DFT results

* In2HfO5 (space group Pnma): DFT-r2SCAN bandgap (r2SCAN, SOC not included) 2.20 eV
* Pd<sub>6</sub>Au<sub>5</sub>Bi (space group Immm, No. 71): DFT-r2SCAN shear elastic modulus 37.2 GPa, E 103 GPa, Poisson's ratio (μ) 0.39, density 15.1 g/cm3, bulk modulus (K) 154 GPa, universal anisotropy factor A<sub>U</sub> 2.0
* C<sub>13</sub>H<sub>20</sub>Br<sub>2</sub>O<sub>5</sub> (space group P1, No. 1): r²SCAN+SOC valence-band spin splitting Δ<sub>v</sub> 3 meV, conduction band spin-splitting energy 0.00 meV
* TlAgCrCl6 (space group C2): r²SCAN+U+rVV10 VB1–VB2 splitting in the spin channel of the VBM 0.11 eV
* Fe<sub>7</sub>SnN<sub>2</sub> (space group P4/mmm, No. 123): DFT-r2SCAN heat of formation 0.0 eV per atom
* Pd<sub>2</sub>AuGe<sub>4</sub> (space group R-3m, No. 166): DFT-r2SCAN CIE L* 84, a* value -2, CIELAB b* 0.00, C* (CIELAB color) 2
* PtAuTe<sub>4</sub> (space group C2/m, No. 12): r²SCAN+rVV10 (remark: metallic, and in good metals electrons carry most of the heat) Pugh's ductility index (B/G) 1.84, longitudinal elastic wave velocity (v<sub>l</sub>) 3.28 km s⁻¹, S-wave velocity V<sub>S</sub> 1.84 km s⁻¹, Debye-averaged speed of sound 2.05 km s⁻¹, T<sub>D</sub> 207 K, amorphous limit of the lattice thermal conductivity 0.45 W/(m·K)
* YSnBi<sub>2</sub> (space group P4/mmm, No. 123): r²SCAN+rVV10 unscreened Drude plasma energy 6.28 eV, lowest unscreened intraband plasma energy over electric-field directions 5.17 eV, energy of the lowest-lying plasmon 13.85 eV, −ε<sub>1</sub>/ε<sub>2</sub> at 633 nm 0.41, solar absorptance of an opaque sample 34 %, visible light transmittance of a 10 nm film 24 %
* CsPbCo2Br8 (space group R-3): r²SCAN+U+rVV10 Co–Br nearest-neighbor distance 2.35 Å, Pb–Br nearest-neighbor distance 2.90 Å, Cs–Br nearest-neighbor distance 3.83 Å
* Zn<sub>2</sub>Ga<sub>5</sub>Al<sub>2</sub> (space group Ima2, No. 46): DFT-r2SCAN Al 3p orbital occupancy per atom 2.1, Al 3p-band center vs. E<sub>F</sub> (occupied states) -4.29 eV
* Ru3Al2Ge (space group Cmmm): DFT-r2SCAN average Bader volume per Ru atom 19.3 Å3, average Bader volume per Al atom 4.9 Å3, average Bader volume per Ge atom 12.0 Å3
* LiUBr<sub>2</sub>Cl<sub>4</sub> (space group C2, No. 5): r²SCAN+rVV10 ⟨q<sub>Bader</sub>⟩(Li) 0.91 e, ⟨q<sub>Bader</sub>⟩(U) 2.43 e, ⟨q<sub>Bader</sub>⟩(Br) -0.51 e, ⟨q<sub>Bader</sub>⟩(Cl) -0.58 e
* EuMnO3 (space group Pnma): r²SCAN+U Eu 5d orbital occupancy per atom 1.0, Eu 5d-band center vs. E<sub>F</sub> (occupied states) -4.27 eV, Eu 4f orbital occupancy per atom 6.4, Eu 4f-band center vs. E<sub>F</sub> (occupied states) -0.96 eV, Mn 3d orbital occupancy per atom 4.9, Mn 3d-band center vs. E<sub>F</sub> (occupied states) -4.54 eV
* Rb<sub>2</sub>LiVCl<sub>6</sub> (space group C2/m, No. 12): r²SCAN+U width of the fully spin-polarized energy window below the VBM 0.81 eV, opposite-spin conduction band edge above the CBM 1.20 eV
* Hf<sub>2</sub>TiIn (space group I4/mmm, No. 139): DFT-r2SCAN partial DOS of Hf 5d states at E<sub>F</sub> per eV and Hf atom 0.66, partial DOS of Ti 3d states at E<sub>F</sub> per eV and Ti atom 0.73, partial DOS of In 5s states at E<sub>F</sub> per eV and In atom 0.020, partial DOS of In 5p states at E<sub>F</sub> per eV and In atom 0.36
* BaAuSn<sub>2</sub> (space group Cmcm, No. 63), 119Sn Mössbauer spectrum: DFT-r2SCAN isomeric shift of Sn referred to CaSnO<sub>3</sub> or SnO<sub>2</sub> 2.27 mm/s, quadrupole splitting ΔE<sub>Q</sub> of Sn -0.59 mm/s, principal EFG component V<sub>zz</sub> at the Sn site 7.16 ×10²¹ V/m², electric field gradient asymmetry η at the tin nucleus 0.10
* C14H11NO2 (space group P-1): r²SCAN+rVV10 electron effective mass m<sub>e</sub>* (19° off the b-axis) 0.98 m_0, electron effective mass at 6° from the normal to the bc plane 2.0 m_0, electron effective mass along a direction 14° from [01−1] 2.5 m_0
* AgV<sub>4</sub>S<sub>8</sub> (space group F-43m, No. 216): DFT-r2SCAN Ag 4d orbital occupancy per atom 9.6, Ag 4d-band center vs. E<sub>F</sub> (occupied states) -3.96 eV, V 3d orbital occupancy per atom 3.7, V 3d-band center vs. E<sub>F</sub> (occupied states) -2.35 eV, S 3p orbital occupancy per atom 4.6, S 3p-band center vs. E<sub>F</sub> (occupied states) -3.26 eV
* Tl<sub>3</sub>Np<sub>2</sub>PuSe<sub>6</sub> (space group C2/m, No. 12): r²SCAN+rVV10 m*<sub>DOS</sub> (electrons) 5.1 m_0, effective density of states for electrons at room temperature 2.9e+20 cm^-3, energy separation to the next conduction band of the same spin 0.07 eV, effective mass of holes 1.0 m_0, DOS effective mass m*<sub>DOS</sub> (holes) 1.5 m_0, effective density of states in the valence band at room temperature 4.8e+19 cm^-3
* litidionite (KNaCuSi<sub>4</sub>O<sub>10</sub>): DFT-r2SCAN magnetization M 0.1 μB per atom
* V<sub>3</sub>ZnN (space group Cmcm, No. 63): DFT-r2SCAN (remark: metallic, and in good metals electrons carry most of the heat) Pugh's ductility index (B/G) 1.78, longitudinal elastic wave velocity (v<sub>l</sub>) 6.69 km s⁻¹, S-wave velocity V<sub>S</sub> 3.79 km s⁻¹, Debye-averaged speed of sound 4.21 km s⁻¹, T<sub>D</sub> 552 K, amorphous limit of the lattice thermal conductivity 1.5 W/(m·K)
* La4Rh2Pd (space group I-42d): DFT-r2SCAN spectral position of the reflectivity minimum 460 nm, minimum reflectance of the dip 50 %
* Ni<sub>15</sub>Zn<sub>4</sub>Sb (space group P4/mmm, No. 123): DFT-r2SCAN Fermi-level DOS including spin-orbit effects 0.59 per eV per atom
* CsCdCmTe<sub>3</sub> (space group Cmcm, No. 63): r²SCAN+rVV10 VB1–VB2 splitting in the spin channel of the VBM 0.03 eV
* HfTi<sub>2</sub>As<sub>2</sub> (space group P4/mbm, No. 127): DFT-r2SCAN Ti–As nearest-neighbor distance 2.66 Å, Hf–As nearest-neighbor distance 2.70 Å
* CeS (space group Fm-3m): DFT-r2SCAN B<sub>0</sub> 75 GPa [measured: bulk modulus = 82 GPa (powder, isothermal, static compression)]
* V<sub>3</sub>As<sub>2</sub>O<sub>9</sub> (space group P4bm, No. 100): r²SCAN+U+rVV10 logarithmic volume derivative of the magnetic moment 0.10, bulk modulus (K) 29.1 GPa
* Tm<sub>2</sub>CoGe<sub>2</sub> (space group C2/m, No. 12): DFT-r2SCAN density of states at the Fermi energy 0.46 per eV per atom
* AuInGa<sub>2</sub> (space group R3m, No. 160): DFT-r2SCAN Fermi-level DOS including spin-orbit effects 0.33 per eV per atom
* V<sub>2</sub>FeB<sub>2</sub> (space group Immm, No. 71): DFT-r2SCAN shear elastic modulus 193 GPa, E 464 GPa, Poisson's ratio (μ) 0.20, density 6.33 g/cm3, bulk modulus (K) 260 GPa, universal anisotropy factor A<sub>U</sub> 0.28
* TlFe<sub>2</sub>Br<sub>8</sub> (space group C2/m, No. 12): r²SCAN+U+rVV10 shear elastic modulus 4.3 GPa, E 11.4 GPa, Poisson's ratio (μ) 0.32, density 4.44 g/cm3, bulk modulus (K) 10.3 GPa, universal anisotropy factor A<sub>U</sub> 1.5
* BaThS<sub>3</sub> (space group Pnma, No. 62): r²SCAN+rVV10 Th–S nearest-neighbor distance 2.73 Å, Ba–S nearest-neighbor distance 3.06 Å